Q: What does r2SCAN + harmonic transition-state theory give for a N3≡Si• dangling bond near the Si₃N₄/Al₀.₂₅Ga₀.₇₅N polar-face interfaces (1.0 Å into the amorphous Si3N4 from interface 2, the N face, (000-1), of Al0.25Ga0.75N against Si3N4, total charge 0, reaction: Si-H + NH3 → Si-NH2 + H2) (remark: one path at one site in one model; only H's modes are counted; no tunnelling; not checked against measurements)?
A: The forward kinetic isotope effect, kH/kD, at 125 °C is 4.2, the forward kinetic isotope effect, kH/kD, at 400 °C is 2.3, the kinetic isotope effect on the reverse rate constant, kH/kD, at 125 °C is 1.8 and the kinetic isotope effect on the reverse rate constant, kH/kD, at 400 °C is 1.7.

Q: What does r2SCAN + harmonic transition-state theory give for an unsaturated Ga bond with As_2O back-bonds near the interface of Al₂O₃ on cation-terminated In₀.₅Ga₀.₅As(001) (0.5 Å into the In0.5Ga0.5As from interface 2, the lower cation-terminated (001) face of In0.5Ga0.5As against Al2O3, total charge 0, reaction: Ga-H → bare Ga + H on a nearby anion) (remark: one path at one site in one model; only H's modes are counted; no tunnelling; not checked against measurements)?
A: The forward kinetic isotope effect, kH/kD, at 125 °C is 2.0 and the forward kinetic isotope effect, kH/kD, at 400 °C is 1.6.